DFT results

| Compound | Space group | System | Functional | Remark | Energy of formation [eV] |
|---|---|---|---|---|---|
| LiB6C | Amm2 | neutral B vacancy (site 2 of 5), 64-atom cell, from the pure elements | GGA-PBEsol | - | 5.45 |
| Mg3Zn2Sn | P4/mmm | neutral vacant Zn site (VZn), 54-atom host supercell, chemical potentials taken from the elemental phases | PET-MAD-S 1.6 (machine-learned potential) | - | 0.21 |
| VMoC | P3m1 | neutral vacant vanadium site (Va_{V}), 27-atom host supercell, chemical potentials taken from the elemental phases | r²SCAN+SOC | - | 4.21 |
| SrPdNiZn | R3m | neutral Zn-on-Pd antisite (ZnPd), 32-atom host supercell, chemical potentials taken from the elemental phases | GGA-PBEsol | - | 0.50 |
| Ti2Al5 | P-1 | neutral Al-on-Ti antisite (AlTi), aluminum-rich, 28 atoms/cell | rev-vdW-DF2 | doubtful: it includes the strain energy of another functional's geometry | -0.53 |
| Ga4Al4AsSb7 | P1 | neutral vacant Al site (VAl) (site 3 of 4), 32-atom host supercell, chemical potentials taken from the elemental phases | r²SCAN+D3(BJ) | doubtful | 2.72 |
| V2Se3 | - | neutral vacant Se site (Va_{Se}) (site 1 of 3) in a sheet, vanadium-rich, 30 atoms/cell | MACE-MPA-0 (machine-learned potential) | - | 1.37 |
| ZrNb4CrC6 | P2/m | neutral vacant Nb site (VNb) (site 2 of 2), 24-atom host supercell, chemical potentials taken from the elemental phases | r²SCAN | not the ground state | 6.12 |
| Au12CuIn3 | Amm2 | neutral vacant In site (VIn) (site 2 of 2), 32-atom host supercell, chemical potentials taken from the elemental phases | r²SCAN | - | 1.07 |
| HfZr2Zn3 | P4/mmm | neutral Zr-on-Hf antisite, 24-atom cell, from the pure elements | r²SCAN-L | doubtful: it includes the strain energy of another functional's geometry | -0.16 |
| Ta3W2 | I4/mmm | neutral Ta vacancy (8-fold site), 25-atom cell, W-rich | HSE | doubtful: it includes the strain energy of another functional's geometry | 5.53 |
| Mo2Rh3Co3 | P-6m2 | neutral Co-on-Mo antisite (CoMo) (site 2 of 2), 24-atom host supercell, chemical potentials taken from the elemental phases | SOGGA | doubtful: it includes the strain energy of another functional's geometry | 1.06 |
| SnSi6C7 | R3 | neutral C interstitial, 28-atom cell, from the pure elements | WC | doubtful: it includes the strain energy of another functional's geometry | 5.61 |
| RuRhCo | I4mm | neutral Ru vacancy, 27-atom cell, from the pure elements | PET-OMat-S (machine-learned potential) | - | 1.84 |
| YCuAl2 | C2/m | neutral vacant Cu site (VCu) (site 2 of 2), 36-atom host supercell, chemical potentials taken from the elemental phases | r²SCAN | - | 1.06 |
| Ti5TaAl6 | Cmmm | neutral vacant Ti site (VTi) (next to 8 Al and 4 Ti), 36-atom host supercell, chemical potentials taken from the elemental phases | r²SCAN | - | 2.13 |
| Sc2HfRu3 | P-3m1 | neutral vacant Ru site (VRu) (next to 4 Hf and 4 Sc), 36-atom host supercell, chemical potentials taken from the elemental phases | HSE | doubtful: it includes the strain energy of another functional's geometry | 2.66 |
| SrCaPt8B2 | P-31m | neutral vacant Pt site (VPt) (13-fold site), 36-atom host supercell, chemical potentials taken from the elemental phases | PET-OMAD-S (machine-learned potential) | - | 1.88 |
| CdIn2GeN4 | I-42m | neutral Ar interstitial (Ar_{i}), 32-atom host supercell, chemical potentials taken from the elemental phases | GGA-PBEsol | - | 7.25 |
| CaPtSn | P31m | neutral C interstitial (C_{i}), 27-atom host supercell, chemical potentials taken from the elemental phases | r²SCAN+D3(BJ)-ATM+SOC | - | 2.31 |
| SrPb3Ti4O12 | Amm2 | neutral O vacancy (site 3 of 5), 40-atom cell, from the pure elements | GGA-PBEsol | - | 5.14 |
| In5AlN6 | P3m1 | neutral vacant In site (VIn) (site 4 of 5), 36-atom host supercell, chemical potentials taken from the elemental phases | LDA | doubtful: it includes the strain energy of another functional's geometry | 6.79 |
| Al2S3 | I41md | neutral vacant S site (VS) (2-fold site), sulfur-rich, 40 atoms/cell | r²SCAN | - | 3.56 |
| Ba3Fe2PbO9 | P-3m1 | neutral Pb-on-Fe antisite (PbFe), 30-atom host supercell, chemical potentials taken from the elemental phases | OFR2 | doubtful: it includes the strain energy of another functional's geometry | 1.58 |
| NiAuIn4 | P4/mmm | neutral In-on-Au antisite (InAu), 24-atom host supercell, chemical potentials taken from the elemental phases | GGA-PBEsol | - | 1.18 |
| CaMg2Cu4 | I4/mmm | neutral Ca-on-Mg antisite (CaMg), 28-atom host supercell, chemical potentials taken from the elemental phases | r²SCAN | - | 0.75 |
| YAu3Ga2 | P-1 | neutral Y-on-Au antisite (YAu) (next to 3 Au, 5 Ga and 2 Y), 24-atom host supercell, chemical potentials taken from the elemental phases | HSE | doubtful: it includes the strain energy of another functional's geometry | 0.42 |
| SnPtS3Te | Cm | neutral Te-on-Sn antisite (TeSn) (site 2 of 2), 24-atom host supercell, chemical potentials taken from the elemental phases | MS-B86bl | doubtful: it includes the strain energy of another functional's geometry | 1.62 |
| LaZnF5 | C2/c | neutral O interstitial (O_{i}), 28-atom host supercell, chemical potentials taken from the elemental phases | mBEEF | doubtful: it includes the strain energy of another functional's geometry | 2.22 |
| Cd3Zn3SeTe5 | P3m1 | neutral vacant Te site (VTe) (site 4 of 5), 36-atom host supercell, chemical potentials taken from the elemental phases | r²SCAN | - | 2.57 |
| NbRh7 | Fm-3m | neutral C interstitial (C_{i}), niobium-rich, 32 atoms/cell | HSE | doubtful: it includes the strain energy of another functional's geometry | 0.52 |
| RbBe4As3 | P4/mmm | neutral vacant As site (VAs) (8-fold site), 64-atom host supercell, chemical potentials taken from the elemental phases | GGA-PBEsol | doubtful | 2.70 |